* amorphous In-Ga oxide (In:Ga = 3:1), O atom (bonded to 3 In and 1 Ga; 3.01 Å from the defect) at an O vacancy (charge 0; the missing O was bonded to 2 In and 2 Ga; nearest metals Ga at 1.7 Å, In at 2.3 Å, Ga at 2.4 Å, In at 2.5 Å and Ga at 3.5 Å): LAK on r2SCAN geometries (remark: such values missed their lab check; a learned potential made the glass; the structure isn't a minimum in HSE06; it may ionize in a larger cell) C_Q (e²qQ/h) of ¹⁷O -3.73 MHz
* amorphous oxide with a metal composition of In:Ga:Zn = 3:2:1, O atom (bonded to 1 Ga and 2 Zn; 3.31 Å from the defect) at an O vacancy holding one H (charge +1; as H on metal; the missing O was bonded to 2 In, 1 Ga and 1 Zn; nearest metals In at 2.0 Å, In at 2.1 Å, Ga at 2.7 Å, Zn at 2.9 Å and Zn at 3.0 Å): r2SCAN (remark: such values missed their lab check; a learned potential made the glass) C_Q (e²qQ/h) of ¹⁷O 5.11 MHz, quadrupolar asymmetry 0.49
* amorphous oxide with a metal composition of In:Ga:Zn = 3:1:1, O atom (bonded to 2 In and 2 Ga at 1.86 to 2.20 Å), quenched sample no. 5, free of defects: LAK on r2SCAN geometries (remark: such values missed their lab check; a learned potential made the glass; the sign means little, as η is near 1) C_Q (e²qQ/h) of ¹⁷O -1.64 MHz
* amorphous In-Zn mixed oxide with a molar In-to-Zn ratio of 5:1, O atom (of a hydroxyl; neighbours In at 2.12 Å (which has 5 O), In at 2.21 Å (6 O); H at 0.993 Å; 0.99 Å from the defect) at interstitial H (charge +1; as a hydroxyl; nearest metals In at 2.6 Å, In at 2.7 Å, In at 2.8 Å, In at 2.9 Å and In at 3.1 Å): r2SCAN (remark: such values missed their lab check; a learned potential made the glass; the sign means little, as η is near 1) C_Q (e²qQ/h) of ¹⁷O 5.19 MHz, quadrupolar asymmetry 0.91
* amorphous oxide with a metal composition of In:Ga:Zn = 10:1:1, O atom (bonded to 4 In; 3.00 Å from the defect) at interstitial H (charge -1; as a hydroxyl; nearest metals In at 2.7 Å, In at 2.8 Å, Zn at 2.9 Å, In at 3.2 Å and In at 3.3 Å): LAK on r2SCAN geometries (remark: such values missed their lab check; a learned potential made the glass; it may ionize in a larger cell; metals trap two of the electrons, and in HSE06 such forms are almost never as stable as charge +1) C_Q (e²qQ/h) of ¹⁷O 2.45 MHz
* amorphous Ga-Zn oxide (Ga:Zn = 1:2), O atom (bonded to 1 Ga and 3 Zn; to 1 Ga and 2 Zn without the defect; 3.33 Å from the defect) at an O vacancy holding one H (charge -1; as H on metal; the missing O was bonded to 1 Ga and 2 Zn; nearest metals Zn at 1.5 Å, Ga at 1.6 Å, Zn at 1.9 Å, Ga at 3.2 Å and Zn at 3.2 Å): HSE06 on r2SCAN geometries (remark: such values missed their lab check; a learned potential made the glass; metals trap two of the electrons, and in HSE06 such forms are almost never as stable as charge +1) C_Q (e²qQ/h) of ¹⁷O 3.16 MHz
* amorphous In-Ga-Zn oxide (In:Ga:Zn = 2:3:1), O atom (bonded to 2 In and 1 Ga; 3.81 Å from the defect) at an O vacancy holding one H (charge -1; as H on metal; the missing O was bonded to 1 In and 2 Ga; nearest metals Ga at 1.7 Å, In at 1.8 Å, Ga at 2.1 Å, Ga at 3.0 Å and Ga at 3.5 Å): HSE06 on r2SCAN geometries (remark: such values missed their lab check; a learned potential made the glass; the structure isn't a minimum in HSE06; metals trap two of the electrons, and in HSE06 such forms are almost never as stable as charge +1; includes a lasting rearrangement of the glass) C_Q (e²qQ/h) of ¹⁷O 5.18 MHz
* amorphous In-Ga-Zn oxide (In:Ga:Zn = 1:4:1), O atom (bonded to 1 In and 2 Ga; 3.74 Å from the defect) at an O vacancy (charge +2; the missing O was bonded to 3 Ga; nearest metals Ga at 2.4 Å, Ga at 2.7 Å, Ga at 2.9 Å, Ga at 3.3 Å and Ga at 3.5 Å): HSE06 on r2SCAN geometries (remark: such values missed their lab check; a learned potential made the glass) C_Q (e²qQ/h) of ¹⁷O 4.94 MHz